Computed values

tetragonal HfSc₂P₂ [#127] / HSE / N(E) within ~0.4 eV of EF 0.539 states/eV per atom
monoclinic Ti₃WO₈ [#12], v(O) (q = 0) (site 1 of 3), supercell size: 36 atoms / GGA-PBEsol / N(E) within ~0.4 eV of EF 0.424 states/eV per atom / net spin magnetisation per cell 0.000 μB / largest local magnetic moment (spin contribution) 0.000 μB
V2MnSn3Si3 [C2] / GGA-PBEsol / N(E) within ~0.4 eV of EF 0.513 states/eV per atom / spin polarization around the Fermi energy -19.58 % / largest local magnetic moment (spin contribution) 1.398 μB
tetragonal Ni₈Si [#139], Fe(Ni) (next to 11 Ni and 1 Si), 1 out of 24 / r²SCAN / N(E) within ~0.4 eV of EF 0.922 states/eV per atom / spin polarization around the Fermi energy -53.95 % / net spin magnetisation per cell 13.67 μB / largest local magnetic moment (spin contribution) 3.074 μB
cubic RuScK₂O₆ [#225] / optB86b-vdW / N(E) within ~0.4 eV of EF 0.401 states/eV per atom
tetragonal Ta₂Si [#140], vanadium-on-Si substitution, 1 out of 8 / GGA-PBEsol / N(E) within ~0.4 eV of EF 0.699 states/eV per atom
tetragonal Cr₃Ti₃HfN₇ [#107] / LDA+U (remark: not the ground state) / N(E) within ~0.4 eV of EF 0.331 states/eV per atom / spin polarization around the Fermi energy 8.17 % / largest local magnetic moment (spin contribution) 2.878 μB
triclinic AlY₄Cl₅ [#2], v(Cl) (q = 0) (site 3 of 3), supercell size: 30 atoms / GGA-PBEsol / N(E) within ~0.4 eV of EF 0.432 states/eV per atom
Hf2Pd2Cu2InGa [P-4m2], neutral N interstitial, 32-atom cell / GGA-PBEsol / N(E) within ~0.4 eV of EF 0.342 states/eV per atom
orthorhombic Ga₂ZnAl₃Cu₁₀ [#38] / r²SCAN / N(E) within ~0.4 eV of EF 0.204 states/eV per atom
cubic Cu [#225] / AM05 / N(E) within ~0.4 eV of EF 0.298 states/eV per atom
tetragonal In [#139] / r²SCAN / N(E) within ~0.4 eV of EF 0.397 states/eV per atom
tetragonal Ni₃IrZr₂Si₄ [#115], Ta(Zr), 1 out of 8 / HSE / N(E) within ~0.4 eV of EF 0.251 states/eV per atom
W2RuAl5 [P4/mmm], Hg substituting for Al (next to 8 Al and 4 W), 1 in 20 / HSE / N(E) within ~0.4 eV of EF 0.425 states/eV per atom
tetragonal YB₄ [#127], Br(B) (site 2 of 3), 1 out of 32 / GGA-PBEsol / N(E) within ~0.4 eV of EF 0.161 states/eV per atom
trigonal W₄NbCN₄ [#156], B(N) (site 2 of 4), 1 out of 16 / GGA-PBEsol / N(E) within ~0.4 eV of EF 0.359 states/eV per atom
tetragonal In₅CoYb [#123], In(Yb) (q = 0), supercell size: 28 atoms / HSE (remark: doubtful) / N(E) within ~0.4 eV of EF 0.387 states/eV per atom
K3ZrTa2O9 [P-3m1] / r²SCAN / N(E) within ~0.4 eV of EF 0.396 states/eV per atom
hexagonal Rh₆CaGe₃Sb [#187], Bᵢ (q = 0), supercell size: 33 atoms / GGA-PBEsol / N(E) within ~0.4 eV of EF 0.393 states/eV per atom
monoclinic CdTl₃Sb [#11] / r²SCAN / N(E) within ~0.4 eV of EF 0.422 states/eV per atom
monoclinic Ta₂CaNaN₄ [#10] / DFT-LDA / N(E) within ~0.4 eV of EF 0.257 states/eV per atom
A15 IrV₃ [#223] / HISS / N(E) within ~0.4 eV of EF 0.366 states/eV per atom
Ti3TaAl4 [P4/mmm], Si substituting for Al (next to 4 Al and 8 Ti), 1 in 16 / r²SCAN / N(E) within ~0.4 eV of EF 0.673 states/eV per atom
tetragonal Al₂CoLaMg [#123], Cu(Co), 1 out of 8 / GGA-PBEsol / N(E) within ~0.4 eV of EF 0.445 states/eV per atom